Task: estimate the WC result for Ti8Al4CN3 (space group P-3m1).
Answer: DOS within ~0.4 eV of E_F 0.444 states/eV per atom

Task: estimate the PBE result for cubic perovskite SrNbO3 (space group Pm-3m).
Answer: DOS within ~0.4 eV of E_F 0.252 states/eV per atom

Task: estimate the PBEsol result for ordered Sr0.5Ca0.5Mg2 (space group P63mc) ((0001) in-plane biaxial strain of -4.5%, no out-of-plane cell relaxation).
Answer: DOS within ~0.4 eV of E_F 0.737 states/eV per atom, strain energy 28.47 meV atom⁻¹ and mean biaxial stress (tension positive) -3.776 GPa

Q: What does PBE give for ordered W0.25Mo0.75 (space group P2/m)?
A: The DOS within ~0.4 eV of E_F is 0.611 states/eV per atom.

Task: estimate the PBEsol result for TiNbAlC (space group P-3m1) (-1.5% uniaxial strain along [0001]).
Answer: DOS within ~0.4 eV of E_F 0.361 states/eV per atom, strain energy 2.538 meV atom⁻¹ and uniaxial stress (+ tensile, − compressive) -3.773 GPa

Task: estimate the MS2 result for δ-molybdenum mononitride (space group P63mc) (ε_[0001] = -1.5%, uniaxial).
Answer: DOS within ~0.4 eV of E_F 0.369 states/eV per atom

Task: estimate the RPBE result for TaNb5C6 (space group P-6).
Answer: DOS within ~0.4 eV of E_F 0.541 states/eV per atom

Task: estimate the PBEsol result for MnTe (manganese monotelluride) (space group Cmcm) (+3% equibiaxial strain in (001)).
Answer: DOS within ~0.4 eV of E_F 0.616 states/eV per atom, largest on-site spin moment 3.708 Bohr magnetons, strain energy 9.650 meV atom⁻¹ and mean biaxial stress (tension positive) 2.537 GPa
In the lab, unstrained MnTe (NiAs type, P63/mmc) shows an ordered moment of 5 μB (for Mn).

Q: What does PBE+D3(BJ) give for ordered Al1.5Ga1.5N2As (space group Amm2)?
A: The DOS within ~0.4 eV of E_F is 0.219 states/eV per atom.

Q: What does PBE give for Cr3SnO8 (space group Pmmm)?
A: The DOS within ~0.4 eV of E_F is 0.333 states/eV per atom, the near-E_F spin polarization is 99.93 % and the largest on-site spin moment is 1.798 Bohr magnetons.

Task: estimate the optB88-vdW result for Co3NiSi8 (space group Cmmm) (at 5 GPa).
Answer: DOS within ~0.4 eV of E_F 0.263 states/eV per atom

Q: What does PBE give for Ag5SnPbO6 (space group P312) (ε_[11-20] = -0.75%, uniaxial)?
A: The DOS within ~0.4 eV of E_F is 0.125 states/eV per atom, the strain energy is 0.186 meV atom⁻¹ and the uniaxial stress (+ tensile, − compressive) is -0.567 GPa.